gas-phase dissociative electron attachment e⁻ + Ge(O)Me2 → Ge(O)Me⁻ + CH3 / PBE0-D3(BJ)//ωB97X-D3(BJ) (remark: not checked against measurements) / thermochemical threshold at 0 K 0.84 eV
O(2×2)/Ru(0001) surface with hcp-site O at 1/4 ML coverage, surface Ru atom (bonded to O and 9 Ru, and to In of the adsorbate; 1.2 Å below the adsorbate-free surface's top heavy atom; one of 3 alike) beside reacted InCl3 (split into In (on Ru) and 3 × Cl (on Ru)), at a coverage of 0.99/nm² / r2SCAN on r2SCAN+rVV10 geometries (remark: other products may be lower) / Bader atomic charge q(Ru) in the electronic ground state 0.23 e / net Bader charge of the core-ionized ruthenium atom, core-hole charge included -0.09 e
amorphous In-Ga-Zn oxide (In:Ga:Zn = 1:4:1), Ga atom (bonded to 6 O; to 5 O without the defect; 3.87 Å from the defect) at an O vacancy holding one H (charge -1; as H on metal; the missing O was bonded to 1 In and 2 Ga; nearest metals Ga at 1.7 Å, In at 1.8 Å, Ga at 2.3 Å, Ga at 3.2 Å and Ga at 3.3 Å) / r2SCAN (remark: not checked against measurements; a learned potential made the glass; metals trap two of the electrons, and in HSE06 such forms are almost never as stable as charge +1; without the cell's charged background, about 0.2 eV higher per unit of positive charge; with the core hole its sign may differ) / initial-state Ga 1s core-level binding energy shift relative to the Ga average in the defect-free film 0.02 eV / change in the atom's initial-state Ga 1s binding energy on introducing the defect 0.17 eV
amorphous mixed oxide of indium, gallium and zinc in the atomic proportions 3:1:1, O atom (neighbours Ga at 1.88 Å (which has 4 O), In at 2.10 Å (4 O), In at 2.12 Å (5 O); 2.56 Å from the defect) at an O vacancy (charge +2; the missing O was bonded to 3 In; nearest metals In at 2.6 Å, In at 2.6 Å, In at 2.7 Å, In at 3.1 Å and In at 3.5 Å) / HSE06 on r2SCAN geometries (remark: such values missed their lab check; a learned potential made the glass) / ¹⁷O C_Q 5.86 MHz / electric field gradient asymmetry parameter 0.26
the gas-phase reaction La(OEt)3 → La(OEt)2 + OEt / a collision-limit estimate on ωB97M-V//PBE0-D3(BJ) (remark: not checked against measurements) / log10 of an upper bound on the high-pressure rate constant in s⁻¹ at 200 °C -30.8 / log10 of an upper bound on the high-pressure rate constant in s⁻¹ at 300 °C -22.1 / log10 of an upper bound on the high-pressure rate constant in s⁻¹ at 400 °C -16.0
magnesium monoxide (Fm-3m), vanadium-on-Mg substitution, neutral defect with 3 unpaired electrons / r2SCAN + T-matrix and Boltzmann transport (remark: this method missed its lab check; leaves out scattering by the defect's spin or reorientation) / defect concentration nd that lowers κL by 10% at 300 K 1e+20 per cm³
reaction TaF5* + Al* → TaF4* + AlF* on Al-terminated Al3Ta(110) / optB88-vdW//rev-vdW-DF2 (remark: the same calculation in rev-vdW-DF2 missed its lab check) / barrier height from the separately adsorbed reactants 0.65 eV
4H-SiC(0001), with one H on each top Si atom, bis(ethylcyclopentadienyl)ruthenium adsorbed, 0.98 nm² cell, gas at 10 Pa / transition-state theory on HSE06-D3(BJ)//r2SCAN+rVV10 (remark: not checked against measurements; crowded by its periodic images; on the hexagonally stacked one of this polytype's two terraces) / log10(equilibrium coverage) of the molecularly adsorbed species at 250 °C, as a fraction of sites and with reactions neglected -5.7
amorphous Ga2O3, O atom (bonded to 3 Ga; 3.52 Å from the defect) at interstitial H (charge -1; as a hydroxyl; nearest metals Ga at 2.3 Å, Ga at 2.5 Å, Ga at 2.6 Å, Ga at 2.9 Å and Ga at 3.2 Å) / HSE06 on r2SCAN geometries (remark: such values missed their lab check; a learned potential made the glass; metals trap two of the electrons, and in HSE06 such forms are almost never as stable as charge +1; includes a lasting rearrangement of the glass) / ¹⁷O C_Q 5.82 MHz
gaseous RuO3F, name: fluorotrioxoruthenium / PBE0-D3(BJ)//ωB97X-D3(BJ) (remark: not checked against measurements; the double hybrid and the other functionals disagree) / VIE 10.82 eV / adiabatic ionisation potential (AIP) 10.46 eV / anion VDE 3.82 eV
transition state for the gas-phase silylation reaction TiCl4 + SiH4 → Ti(SiH3)Cl3 + HCl, on the S = 0 spin surface / ωB97X-D3(BJ) / interatomic distance R(Ti-Cl) of the cleaving bond 2.52 Å / MBO(Ti–Cl) for the breaking bond 0.58 / interatomic distance R(H-Si) of the cleaving bond 1.97 Å / MBO(H–Si) for the breaking bond 0.17 / Ti-Si distance (forming bond) 2.66 Å / Mayer's bond order for the nascent titanium-silicon bond 0.77
an isolated pair of neutral V and W atoms, lowest electronic state found, spin-unrestricted / scalar-relativistic r2SCAN / ⟨S²⟩ at 0.3 Å 3.77 / ⟨S²⟩ at 0.35 Å 3.76 / ⟨S²⟩ at 0.4 Å 0.76 / ⟨S²⟩ at 0.45 Å 0.76 / ⟨S²⟩ at 0.5 Å 0.75 / ⟨S²⟩ at 0.6 Å 0.75